Calculated properties

* H$_{10}$B$_{2}$N$_{2}$ (Pc, No. 7): r2SCAN+rVV10 mean Bader basin volume (N) 13.5 Å³, mean Bader basin volume (H) 6.8 Å³, mean Bader basin volume (B) 2.7 Å³
* HfNbSn (I4/mmm, No. 139): DFT-r2SCAN mean Bader basin volume (Hf) 17.0 Å³, mean Bader basin volume (Nb) 18.0 Å³, mean Bader basin volume (Sn) 27.6 Å³
* V$_{2}$MnPd$_{8}$ (C2/m, No. 12): DFT-r2SCAN mean Bader basin volume (V) 10.1 Å³, mean Bader basin volume (Mn) 11.0 Å³, mean Bader basin volume (Pd) 16.3 Å³
* La$_{2}$PtAl (Amm2, No. 38): DFT-r2SCAN mean Bader basin volume (La) 25.9 Å³, mean Bader basin volume (Pt) 35.4 Å³, mean Bader basin volume (Al) 21.6 Å³